Simulation summary

TiIrCoAl (P4mm, tetragonal), (110) surface, 10.6 Å thick layer | SG4 | DOS near EF (about ±0.2 eV) 0.427 states/eV per atom
PtBi2 (Pnnm), (100) surface, 11.2 Å film | HSE | DOS near EF (about ±0.2 eV) 0.325 states/eV per atom
β-LiSn (I41/amd), (001) surface, 17.1 Å film | GGA-PBEsol | DOS near EF (about ±0.2 eV) 0.411 states/eV per atom
RuAgO4 (P-1), (010) surface, 9.6 Å film | r2SCAN+D3(BJ)-ATM | DOS near EF (about ±0.2 eV) 0.324 states/eV per atom
ZrNi5B2 (Immm, orthorhombic), (010) surface, 15.2 Å thick layer | HISS | DOS near EF (about ±0.2 eV) 0.262 states/eV per atom
Ti5NbIr6 (Immm, orthorhombic), (001) surface, 12.2 Å thick layer | HISS | DOS near EF (about ±0.2 eV) 0.490 states/eV per atom
Pt4Si (P4/nmm, tetragonal), (100) surface, 7.9 Å thick layer | r2SCAN+D3(BJ) (remark: doubtful) | DOS near EF (about ±0.2 eV) 0.656 states/eV per atom
SrMgLaIn, film, in (110) orientation,, about 14 Å thick, with mercury in place of the outermost indium | vdW-DF2 | DOS near EF (about ±0.2 eV) 0.995 states/eV per atom
LaPdZn2Si (Imm2, orthorhombic) | GGA-PBEsol | DOS near EF (about ±0.2 eV) 0.529 states/eV per atom | isotropic shear modulus μ (Hill approximation) 36.57 GPa | E_Hill 98.10 GPa | ν_VRH 0.341 | speed of sound (longitudinal, polycrystalline) 4.550 km s⁻¹ | transverse wave speed cT in a polycrystalline solid 2.233 km s⁻¹
ZrWO4 (I41/amd), (110) surface, 7.0 Å film | r²SCAN | DOS near EF (about ±0.2 eV) 0.429 states/eV per atom
PuBr3 (plutonium tribromide) (Cmcm, orthorhombic), isolated sheet, 2-layer slab | rVV10 (remark: doubtful) | DOS near EF (about ±0.2 eV) 1.373 states/eV per atom | spin polarisation in the vicinity of the Fermi level 100 %
ScPtAl (Pnma), (001) surface, 15.0 Å film | GGA-PBEsol | DOS near EF (about ±0.2 eV) 0.588 states/eV per atom